DFT results

compound; case; method; remark; result
pristine Pt(111); one impact of a neutral 14.3 eV Xe atom, 45° off-normal incidence, aimed along a line 1.61 Å from one top-layer Pt atom and 0.84 Å from another, substrate temperature 0 K, depths relative to the highest substrate atom, negative above it; r2SCAN molecular dynamics; one trajectory, not a mean; total kinetic energy of the slab atoms after 323.4 fs 2.21 eV
HfO2(-111) (monoclinic, fluorinated, 18.3 F/nm²); one impact of a neutral 5 eV H atom, incident along the normal, aimed at a point 0.1 Å from the highest Hf atom, on a line that passes 0.54 Å from F 1.8 Å above the top and 0.10 Å from Hf at the top, slab at 0 K, depths below the host's highest atom, negative above it; r2SCAN molecular dynamics; "the total energy wasn't well conserved; one trajectory, not a mean"; total kinetic energy of the slab atoms after 81.8 fs 0.23 eV
pristine W(100); one impact of a neutral 8 eV He atom, incident along the normal, on a line that passes 0.19 Å from W 1.5 Å below the top and 0.21 Å from W 4.7 Å below the top, slab at 0 K, depths below the host's highest atom, negative above it; r2SCAN molecular dynamics; one trajectory, not a mean; "total kinetic energy of the slab atoms after 0.7 fs 0.00 eV; total kinetic energy of the slab atoms after 4 fs 0.00 eV; total kinetic energy of the slab atoms after 7.4 fs 0.00 eV; total kinetic energy of the slab atoms after 11.1 fs 0.00 eV; total kinetic energy of the slab atoms after 15.3 fs 0.02 eV; total kinetic energy of the slab atoms after 20.1 fs 0.15 eV"
Si0.5Ge0.5(100)-(2×1), with one Cl on each dimer atom; one impact of a neutral 50 eV Ar atom, incident along the normal, aimed at a point 0.1 Å from the middle of the widest gap between the top atoms, on a line that passes 1.85 Å from Ge 1.2 Å below the top and 0.23 Å from Ge 2.5 Å below the top, slab at 0 K, depths below the host's highest atom, negative above it; r2SCAN molecular dynamics; one trajectory, not a mean; "total kinetic energy of the slab atoms after 26.1 fs 0.14 eV; total kinetic energy of the slab atoms after 30.4 fs 0.16 eV; total kinetic energy of the slab atoms after 41.2 fs 9.57 eV; total kinetic energy of the slab atoms after 88.1 fs 19.31 eV; total kinetic energy of the slab atoms after 156.6 fs 3.55 eV; total kinetic energy of the slab atoms after 201.6 fs 4.64 eV"
clean Si(100)-p(2×2) with buckled dimers; one impact of a neutral 25 eV Ar atom, normally incident, aimed 1.79 Å from a top-layer Si atom and 0.84 Å from one 1.4 Å deep, substrate temperature 0 K, depths relative to the highest substrate atom, negative above it; r2SCAN molecular dynamics; one trajectory, not a mean; "total kinetic energy of the slab atoms after 1.2 fs 0.00 eV; total kinetic energy of the slab atoms after 7.1 fs 0.00 eV; total kinetic energy of the slab atoms after 13 fs 0.01 eV; total kinetic energy of the slab atoms after 19.1 fs 0.08 eV; total kinetic energy of the slab atoms after 25.4 fs 0.46 eV; total kinetic energy of the slab atoms after 32.3 fs 1.67 eV"
pristine Mo(110); one impact of a neutral 25 eV F atom, normally incident, aimed 0.87 Å from a top-layer Mo atom and 0.84 Å from one 2.1 Å deep, substrate temperature 0 K, depths relative to the highest substrate atom, negative above it; r2SCAN molecular dynamics; one trajectory, not a mean; "total kinetic energy of the slab atoms after 0.5 fs 0.00 eV; total kinetic energy of the slab atoms after 4.3 fs 0.00 eV; total kinetic energy of the slab atoms after 7.9 fs 0.01 eV; total kinetic energy of the slab atoms after 11.8 fs 0.25 eV; total kinetic energy of the slab atoms after 13.2 fs 1.21 eV; total kinetic energy of the slab atoms after 17 fs 6.07 eV"
a-Si3N4 with F and NH (rearranged structure); one impact of a neutral 50 eV Ar atom, incident along the normal, on a line that passes 1.77 Å from H 0.7 Å above the top and 1.30 Å from N at the top, slab at 0 K, depths below the host's highest atom, negative above it; r2SCAN molecular dynamics; "the total energy wasn't well conserved; one trajectory, not a mean; a learned potential made the glass"; "total kinetic energy of the slab atoms after 0.8 fs 0.00 eV; total kinetic energy of the slab atoms after 5 fs 0.00 eV; total kinetic energy of the slab atoms after 9.2 fs 0.03 eV; total kinetic energy of the slab atoms after 13.5 fs 0.59 eV; total kinetic energy of the slab atoms after 18.2 fs 3.70 eV; total kinetic energy of the slab atoms after 23.7 fs 10.44 eV"
graphite(0001); one impact of a neutral 42 eV Ar atom, incident along the normal, on a line that passes 0.08 Å from C at the top and 1.36 Å from C at the top, slab at 0 K, depths below the host's highest atom, negative above it; r2SCAN molecular dynamics; one trajectory, not a mean; "total kinetic energy of the slab atoms after 50 fs 12.89 eV; total kinetic energy of the slab atoms after 83 fs 18.84 eV; total kinetic energy of the slab atoms after 96.4 fs 13.99 eV; total kinetic energy of the slab atoms after 107.9 fs 12.65 eV; total kinetic energy of the slab atoms after 118.8 fs 15.28 eV; total kinetic energy of the slab atoms after 130.6 fs 13.19 eV"
pristine Cu(111); one impact of a neutral 25 eV Ar atom, incidence along the surface normal, impact parameters of 0.71 Å and 1.90 Å with respect to two first-layer Cu atoms, surface temperature 0 K, depth counted downward from the top host atom; r2SCAN molecular dynamics; one trajectory, not a mean; "total kinetic energy of the slab atoms after 1.2 fs 0.00 eV; total kinetic energy of the slab atoms after 7.1 fs 0.00 eV; total kinetic energy of the slab atoms after 13 fs 0.00 eV; total kinetic energy of the slab atoms after 19 fs 0.01 eV; total kinetic energy of the slab atoms after 25.4 fs 0.58 eV; total kinetic energy of the slab atoms after 28.6 fs 3.60 eV"
rearranged form of amorphous SiO2 with F; one impact of a neutral 5 eV Cl atom, incident along the normal, aimed at a point 0.1 Å from the highest Si atom, on a line that passes 0.89 Å from F 0.8 Å above the top and 0.10 Å from Si 0.4 Å below the top, slab at 0 K, depths below the host's highest atom, negative above it; r2SCAN molecular dynamics; "one trajectory, not a mean; a learned potential made the glass"; "total kinetic energy of the slab atoms after 1.3 fs 0.00 eV; total kinetic energy of the slab atoms after 13.3 fs 0.01 eV; total kinetic energy of the slab atoms after 25.4 fs 0.03 eV; total kinetic energy of the slab atoms after 35.2 fs 0.70 eV; total kinetic energy of the slab atoms after 42.4 fs 2.00 eV; total kinetic energy of the slab atoms after 70.4 fs 2.18 eV"